Q: What does HSE06 with spin–orbit coupling give for holes in Na3Ir(NO2)6 (R-3m)?
A: The thermopower S with 1e+18 carriers/cm³ at 300 K is 707 μV/K, the thermopower S with 1e+19 carriers/cm³ at 300 K is 509 μV/K, the thermopower S with 1e+20 carriers/cm³ at 300 K is 318 μV/K and the thermopower S with 1e+21 carriers/cm³ at 300 K is 141 μV/K.